First-principles data

BiCl3 (space group Pnma) was studied in GGA-PBE, where its crystallographic density Dx equals 4.04 g/cc, its energy above the lowest-energy combination of other phases equals 53 meV atom⁻¹ and its atomisation energy per atom equals 2.69 eV/atom. Experimentally, BiCl3 (Pna21) has a density of 4.75 g/cm³ (given as specific gravity) and a cohesive energy of 951.2 kJ/mol, or 2.465 eV per atom (298.15 K, enthalpy of atomisation at 298 K). YRhAl4 (space group Cmcm, No. 63) was studied in GGA-PBE, where its formation enthalpy equals -0.7 eV/atom.